Bi diffusion along the Σ11 (113)[1-10] symmetric tilt grain boundary in fcc Ir was studied in r²SCAN (remark: this method missed its lab check), where its Q = E_f + Em along [1-10] (E_f = 0 if no defect must form) equals 2.66 eV, its Q = E_f + Em along [33-2] (E_f = 0 if no defect must form) equals 3.51 eV, its activation energy in the easiest direction minus the bulk value equals -0.83 eV and its ΔQ + E_seg for the direction of lowest activation energy, with ΔQ = Qgb − Q_bulk equals -1.80 eV.
Within RPBE+D4, B diffusion in bulk Rh (remark: the same calculation in r2SCAN missed its lab check) is found to have an activation energy for diffusion (including any defect formation energy) of 2.39 eV.
carbon diffusing through bulk ruthenium was studied in rev-vdW-DF2 (remark: the same calculation in r2SCAN missed its lab check), where its activation energy for diffusion (including any defect formation energy) equals 1.46 eV.